{"formula": "La2Ni3Pd3Au", "sg": "Cm, No. 8", "xc": "MACE-MPA-0 (machine-learned potential)", "remark": "doubtful: the cell and its end members may not have kept one structure", "ΔH_mix relative to La2Ni3Pd4 (Fmmm) and La2Ni3Au4 (Fmmm) [meV/atom]": -4.905}
{"formula": "ZrPtZn", "sg": "P-62m, No. 189", "xc": "BEEF-vdW", "volume per atom [Å^3/atom]": 17.9}
{"formula": "Pd3Sn2S2", "sg": "I213, No. 199", "case": "nitrogen atom occupying a sulfur lattice site (N_S), 1/8 substitution", "xc": "HSE06", "energy of substitution [eV]": 2.50}
{"formula": "TiPdNi2Ge2", "sg": "P4mm, No. 99", "case": "zinc atom occupying a germanium lattice site (Zn_Ge) (next to 4 Ni, 4 Pd and 1 Ti), 1/8 substitution", "xc": "optB88-vdW", "mean density of states in a window of roughly ±0.4 eV centred on EF [states/eV per atom]": 0.905, "net spin magnetic moment per cell [μ_B]": 0.027, "maximum local spin moment [μ_B]": 0.003}
{"formula": "W5Mo", "sg": "C2/m, No. 12", "xc": "HSE06", "calculated band gap [eV]": 0.00}
{"formula": "BaAg4As2", "sg": "P42/mnm, No. 136", "case": "selenium atom occupying an arsenic lattice site (Se_As), 1/8 substitution", "xc": "r2SCAN", "mean density of states in a window of roughly ±0.4 eV centred on EF [states/eV per atom]": 0.197}
{"formula": "RaS2", "sg": "C2/c", "case": "O substituting for S, 1 in 16", "xc": "r2SCAN", "energy of substitution [eV]": -0.37}
{"formula": "(100)-oriented ordered HgSe0.5Te0.5 surface", "sg": "P-4m2, No. 115", "case": "15.7 Å thick", "xc": "HISS+SOC", "calculated lowest direct band-gap energy E_dir [eV]": 0.710}
{"formula": "(100)-oriented YFeSi surface", "sg": "P4/nmm, No. 129", "case": "6.0 Å thick", "xc": "r2SCAN", "remark": "doubtful", "γ_surf [J/m^2]": 1.51}
{"formula": "(110)-oriented Mg2NbIr surface", "sg": "F-43m, No. 216", "case": "13.5 Å thick", "xc": "PBEsol", "electron work function [eV]": 3.92}
{"formula": "rhombohedral bismuth ferrite", "case": "antimony atom occupying an iron lattice site (Sb_Fe), 1/8 substitution", "xc": "PBEsol", "remark": "doubtful: the moment doesn't fit the electron count, so bands are partly filled on this k-mesh", "calculated largest gap near EF [eV]": 0.715, "calculated gap between the highest occupied and lowest unoccupied levels [eV]": 0.000}
{"formula": "ordered In0.5Ga0.5Sb", "sg": "Pm, No. 6", "case": "germanium atom occupying an antimony lattice site (Ge_Sb) (site 5 of 6), 1/12 substitution", "xc": "PET-OMat-S+D3(BJ) (machine-learned potential)", "energy of substitution [eV]": 0.37}
{"formula": "Hf4O", "case": "(010)-cut slab, roughly 14 angstroms thick", "xc": "PBEsol", "a-axis lattice constant [Å]": 6.372, "unit-cell parameter b [Å]": 10.07, "mean distance to the closest neighbouring atom [Å]": 2.211, "thickness between the outermost atoms [Å]": 12.64}
{"formula": "Y5Ir4In", "sg": "P4/mmm", "case": "(110) surface, 9.4 Å film", "xc": "r2SCAN+SOC", "electron work function [eV]": 3.59}
{"formula": "Nb2TiVS8", "sg": "Cmmm, No. 65", "xc": "HSE06", "calculated band gap [eV]": 0.00}
{"formula": "(11-20)-oriented Ta2W surface", "sg": "P-3m1, No. 164", "case": "9.1 Å thick", "xc": "PBEsol", "mean density of states in a window of roughly ±0.2 eV centred on EF [states/eV per atom]": 0.962}
{"formula": "silver indium selenide (AgInSe2)", "sg": "R-3m, No. 166", "case": "tellurium atom occupying a selenium lattice site (Te_Se), 1/26 substitution", "xc": "HSE06", "remark": "doubtful: it includes the strain energy of another functional's geometry", "energy of substitution [eV]": 0.48}
{"formula": "Cr3WMo2C6", "sg": "P3m1, No. 156", "case": "neutral molybdenum vacancy (V_Mo) (site 1 of 2), 48-atom supercell, elemental reference states", "xc": "r2SCAN", "formation enthalpy [eV]": 5.61}
{"formula": "Ca2AuZn4Si3", "sg": "P-4m2", "xc": "PBEsol", "mean density of states in a window of roughly ±0.4 eV centred on EF [states/eV per atom]": 0.251}
{"formula": "SrAuAg2", "sg": "R3m, No. 160", "case": "magnesium atom occupying a silver lattice site (Mg_Ag) (10-fold site), 1/16 substitution", "xc": "r2SCAN", "a-axis lattice constant [Å]": 4.696, "lattice parameter c [Å]": 15.60, "average nearest-neighbor distance at the 10-coordinate dopant site [Å]": 3.057, "atomic volume change ΔΩ/Ω0 [%]": 0.864}
{"formula": "Al3As2Sb", "sg": "P63mc, No. 186", "xc": "LDA", "calculated largest gap near EF [eV]": 0.621, "calculated gap between the highest occupied and lowest unoccupied levels [eV]": 0.621}
{"formula": "Ti3TaGa2C2", "sg": "P3m1, No. 156", "xc": "r2SCAN", "mean density of states in a window of roughly ±0.2 eV centred on EF [states/eV per atom]": 0.359}
{"formula": "Mg2AgGa8", "sg": "Cmmm, No. 65", "case": "tin atom occupying a gallium lattice site (Sn_Ga) (site 3 of 3), 1/24 substitution", "xc": "r2SCAN", "energy of substitution [eV]": 0.27}
{"formula": "Nb3WC4", "sg": "Fmm2, No. 42", "xc": "r2SCAN", "calculated band gap [eV]": 0.00}
{"formula": "LaScCu4", "sg": "P6/mmm, No. 191", "case": "neutral hydrogen interstitial defect (H_i), 24-atom supercell, elemental reference states", "xc": "PBEsol", "formation enthalpy [eV]": -0.42}
{"formula": "Li2NiO2", "sg": "P-3m1", "case": "(0001) surface, 9.9 Å film", "xc": "WC", "net spin moment [μ_B/atom]": 0.40}
{"formula": "Mg2RuGa3", "sg": "R-3m, No. 166", "case": "aluminum atom occupying a gallium lattice site (Al_Ga), 1/12 substitution", "xc": "SevenNet-0 (machine-learned potential)", "energy of substitution [eV]": -0.10}
{"formula": "ZrSSe", "sg": "P2/m, No. 10", "case": "free-standing 2D crystal, thickness of 2 layers", "xc": "rVV10", "harmonic mean of the directional hole effective masses [m₀]": 0.199}
{"formula": "(100)-oriented In5N2PAs2 surface", "sg": "Imm2, No. 44", "case": "3.9 Å thick", "xc": "r2SCAN", "γ_surf [J/m^2]": 0.53}
{"formula": "(10-10)-oriented HfIrIn surface", "sg": "P-62m, No. 189", "case": "15.5 Å thick", "xc": "r2SCAN", "γ_surf [J/m^2]": 1.91}
{"formula": "CoPt5", "sg": "P4/mmm", "xc": "SevenNet-0 (machine-learned potential)", "heat of formation [eV atom⁻¹]": 0.01}
{"formula": "(001)-oriented VCr3 surface", "sg": "Cmcm, No. 63", "case": "8.1 Å thick", "xc": "r2SCAN", "γ_surf [J/m^2]": 3.43}